r²SCAN+D3(BJ)-ATM gives K2GaF5 (P4/mmm) (same cell size and shape as K2AlF5) (remark: without LO-TO splitting) a highest zone-center phonon frequency of 705 cm-1. PET-OMat-S+D3(BJ) (machine-learned potential) gives ordered AlP0.5As0.5 (R3m) a formation energy of -0.49 eV/atom. PBEsol gives Na2LiAu3C6 (R32) (remark: doubtful) a hole mass (harmonic mean over directions) of 0.862 m_e. PET-OMAD-S (machine-learned potential) gives hcp Cu (P63/mmc) a bulk modulus of 151 GPa. Measurements on Cu (Fm-3m) find a bulk modulus of 140 GPa (cold-drawn). LDA gives ZrTaSnS6 (P3m1) (at 2 GPa) a volume of 19.3 Å³/atom. LDA gives Nb4AlSiC2 (P-6m2) (remark: doubtful: it includes the strain energy of another functional's geometry) a formation energy of -0.60 eV/atom. SevenNet-l3i5 (machine-learned potential) gives Ti6Zn2Al3In (I4mm) a transverse speed of sound in a polycrystal of 2.852 km/s and an elastic Debye temperature of 376.2 K. LDA predicts that FeIr2Cd3 (P4/mmm) (same cell size and shape as FeIr2Al3) has a net magnetic moment of 0.38 μB/atom.